Computed values

## (10-14)-oriented Al4Ge2NiY surface (#166), outermost layer Al, subsurface Al and Ge
r2SCAN results
tensile surface stress averaged over directions: 0.9 N/m

## (0001)-oriented MgZn2-type ErOs2 surface, outermost layer a half-occupied layer of Os, subsurface Er
r2SCAN results
tensile surface stress averaged over directions: 0.8 N/m

## (111)-oriented inverse perovskite Ba3OPb surface, outermost layer a half-occupied layer of O, subsurface Ba3Pb
r2SCAN+rVV10 results
tensile surface stress averaged over directions: 0.0 N/m

## (111)-oriented Gd3OSc surface (#221), outermost layer a half-occupied layer of O, subsurface Gd3Sc
r2SCAN results
tensile surface stress averaged over directions: -1.0 N/m

## (101)-oriented Ag2BaSn2 surface (#139), outermost layer a half-occupied layer of Ba, subsurface Ag
r2SCAN results
tensile surface stress averaged over directions: 0.6 N/m

## (010)-oriented Sc2Zn3 surface (#63), outermost layer Sc, subsurface Zn
r2SCAN results
tensile surface stress averaged over directions: 1.0 N/m

## W10O29 (P2/m), (001) surface, ending in WO over O
r2SCAN results
tensile surface stress averaged over directions: 2.7 N/m

## (110)-oriented C28H26Mn2N4O10 surface (#2), outermost layer H, subsurface MnCH
r2SCAN+rVV10 results
tensile surface stress averaged over directions: 0.3 N/m

## Sc2Te3 (scandium(III) telluride) (#71), (011) face, outermost layer Te, subsurface Sc, Te and Sc
r2SCAN+rVV10 results
tensile surface stress averaged over directions: 0.3 N/m

## (01-12)-oriented Cl18Nb6Tl2V surface (#148), outermost layer Tl, subsurface Cl
r2SCAN+U results
tensile surface stress averaged over directions: 0.1 N/m

## half-Heusler ScPdSb (F-43m), (100) surface, ending in half a plane of Pd over ScSb
r2SCAN results
tensile surface stress averaged over directions: 1.0 N/m

## (100)-oriented rutile iridium dioxide surface, outermost layer O, subsurface Ir
r2SCAN results
tensile surface stress averaged over directions: 2.4 N/m

## (310)-oriented Nb5Se4 surface (#87), outermost layer Se, subsurface Nb, Se and Nb
r2SCAN results
tensile surface stress averaged over directions: 0.2 N/m

## PdPt3Cu2 (P-3m1), (10-10) surface, ending in Pt (out of PtCu) over Cu (out of PtCu) and PdPt
r2SCAN results
tensile surface stress averaged over directions: 2.4 N/m

## (10-11)-oriented Ru4SbZr3 surface (#166), outermost layer a half-occupied layer of Sb, subsurface Ru
r2SCAN results
tensile surface stress averaged over directions: 2.3 N/m

## (100)-oriented HfSi4TiZr4 surface (#83), outermost layer a half-occupied layer of Hf, subsurface Si
r2SCAN results
tensile surface stress averaged over directions: 1.5 N/m

## (0001)-oriented Ba4Ir2O9 surface (#164), outermost layer a half-occupied layer of Ba, subsurface BaO3
r2SCAN results
tensile surface stress averaged over directions: 0.7 N/m

## (10-10)-oriented chromium germanium carbide MAX phase surface (#194), outermost layer Ge (out of Cr2Ge), subsurface 2 Cr (out of Cr2Ge) and 2 C
r2SCAN results
tensile surface stress averaged over directions: 2.2 N/m

## (01-12)-oriented Bi10Se3 surface (#166), outermost layer Se, subsurface Bi, Bi, Bi and Bi
r2SCAN+rVV10 results
tensile surface stress averaged over directions: 1.0 N/m

## (10-11)-oriented Al2MgSi2 surface (#164), outermost layer Al, subsurface Si
r2SCAN results
tensile surface stress averaged over directions: 0.7 N/m

## (131)-oriented Ge3NiY surface (#65), outermost layer NiGe3, subsurface 2 Y
r2SCAN results
tensile surface stress averaged over directions: 0.1 N/m

## (210)-oriented Al2BaTe4 surface (#125), outermost layer BaTe (out of BaAl2Te2), subsurface Te, Al2Te (out of BaAl2Te2) and Te
r2SCAN+rVV10 results
tensile surface stress averaged over directions: 0.2 N/m

## (010)-oriented Ga2Zr surface (#65), outermost layer Ga, subsurface Zr
r2SCAN results
tensile surface stress averaged over directions: 2.0 N/m

## (100)-oriented Ag3AlCa3 surface (#12), outermost layer CaAl, subsurface Ag
r2SCAN results
tensile surface stress averaged over directions: 0.5 N/m

## Gd2CuO4 (Cmce), (100) surface, ending in half a plane of CuO2 over Gd
r2SCAN results
tensile surface stress averaged over directions: -0.4 N/m

## (10-10)-oriented CNb2S MAX phase surface, outermost layer S (out of Nb2S), subsurface 2 Nb (out of Nb2S) and 2 C
r2SCAN results
tensile surface stress averaged over directions: 2.3 N/m

## (103)-oriented Bi4O3Sr10 surface (#139), outermost layer a half-occupied layer of Sr, subsurface SrO
r2SCAN+rVV10 results
tensile surface stress averaged over directions: 0.9 N/m

## (001)-oriented B31 rhodium germanide surface, outermost layer Ge, subsurface Rh
r2SCAN results
tensile surface stress averaged over directions: -0.6 N/m

## (010)-oriented BaRh2Si9 surface (#15), outermost layer a half-occupied layer of Si, subsurface Ba
r2SCAN results
tensile surface stress averaged over directions: 0.6 N/m

## (010)-oriented Cu2Nb8O21 surface (#12), outermost layer a half-occupied layer of Cu, subsurface 6 O
r2SCAN results
tensile surface stress averaged over directions: 1.3 N/m

## MoNiP2 (P63/mmc), (0001) surface, ending in half a plane of Ni over P
r2SCAN results
tensile surface stress averaged over directions: 2.9 N/m

## (01-12)-oriented C3OTi4 surface (#166), outermost layer a half-occupied layer of Ti, subsurface a half-occupied layer of C, a half-occupied layer of Ti and CO
r2SCAN results
tensile surface stress averaged over directions: 0.2 N/m